DFT results

| Compound | Space group | System | Functional | Remark | E$_{form}$ [eV/atom] |
|---|---|---|---|---|---|
| Ruddlesden–Popper Li$_{2}$SrNb$_{2}$O$_{7}$ | I4/mmm | - | SevenNet-0 (machine-learned potential) | - | -2.64 |
| monoclinic Nb$_{4}$Pt$_{2}$In$_{5}$ | P2/m | - | r²SCAN | - | -0.26 |
| tetragonal YPd$_{5}$Al$_{4}$ | P4/mmm | - | PET-OMat-S (machine-learned potential) | - | -0.85 |
| monoclinic RbAlS$_{2}$ | C2/c | - | r²SCAN | - | -1.53 |
| tetragonal Ruddlesden–Popper Ca$_{3}$Mn$_{2}$O$_{7}$ | - | - | GGA-PBEsol | not the ground state | -2.47 |
| hexagonal PtSeTe | P6$_{3}$mc | - | r2SCAN+D3(BJ) | - | -0.07 |
| monoclinic CaMnCl5 | C2/c, monoclinic | - | GGA-PBEsol | - | -1.55 |
| hexagonal Ba$_{4}$Ir$_{2}$AuZn | P-6m2 | - | SevenNet-0 (machine-learned potential) | - | -0.34 |
| trigonal Zn$_{4}$STe$_{3}$ | P3m1 | - | r²SCAN | - | -0.61 |
| orthorhombic Cu$_{2}$In$_{4}$AsPSe$_{4}$ | C222 | - | r²SCAN | - | -0.50 |
| trigonal diphosphorus triselenide (P$_{2}$Se$_{3}$) | P-3m1 | - | r2SCAN+D3(BJ) | - | 0.09 |
| BaNi4O8 | R-3m | - | AM05 | doubtful: it includes the strain energy of another functional's geometry | -1.10 |
| tetragonal YVNO | P4/mmm | - | HSE | - | -2.20 |
| tetragonal CoPt$_{6}$Ni | P4/mmm | - | DFT-LDA | - | -0.05 |
| trigonal InSnCu$_{2}$ | P-3m1 | P-3m1 order with 25% unlike pairs | HSE | doubtful: it includes the strain energy of another functional's geometry | 0.00 |
| Ca2LaAsO6 | P21/c | - | MACE-MPA-0 (machine-learned potential) | - | -2.69 |
| hexagonal carbon diselenide (CSe$_{2}$) | P6$_{3}$/mmc | - | MACE-MPA-0 (machine-learned potential) | doubtful: it includes the strain energy of another functional's geometry | 1.55 |
| AgBGeS4 | I-4 | - | WC | doubtful: it includes the strain energy of another functional's geometry | -0.34 |
| tetragonal YRu$_{2}$GeP | I4mm | - | HSE | - | -1.09 |
| trigonal ZrNbCAs | P-3m1 | P-3m1 order with 15% unlike pairs | r²SCAN | - | -0.98 |
| orthorhombic In$_{4}$GeO$_{4}$ | Cmc2$_{1}$ | - | SevenNet-l3i5 (machine-learned potential) | - | -1.04 |
| rhombohedral PtNi$_{2}$Ge$_{4}$ | R-3m | - | GGA-PBEsol | - | -0.35 |
| tetragonal Ag$_{4}$AuSnSb$_{2}$ | P-4m2 | - | HSE | doubtful: it includes the strain energy of another functional's geometry | 0.05 |
| monoclinic TiZrCoSi$_{2}$ | C2/m | - | MS-PBEl | doubtful: it includes the strain energy of another functional's geometry | -0.81 |
| CdSiN2 | R-3m | - | RPA@r2SCAN | - | 0.43 |
| tetragonal CaLaNi$_{4}$Ge$_{4}$ | P4/mmm | - | MACE-MPA-0 (machine-learned potential) | - | -0.62 |
| monoclinic Ca$_{2}$Pb$_{3}$O$_{8}$ | C2/m | - | HSE | - | -1.56 |
| MgPbSnS3 | P3m1 | - | BEEF-vdW | - | -0.82 |
| tetragonal Co$_{3}$Ga | I4/mmm | - | PET-OMat-S (machine-learned potential) | - | -0.08 |
| tetragonal YTiZrIr$_{2}$ | I-4m2 | - | LAK | doubtful: it includes the strain energy of another functional's geometry | -0.90 |
| trigonal In$_{7}$GaSe$_{4}$S$_{4}$ | P3m1 | - | rev-vdW-DF2 | - | -0.53 |
| orthorhombic FeCoPCl | Pmm2 | - | r²SCAN | doubtful: it includes the strain energy of another functional's geometry | 0.03 |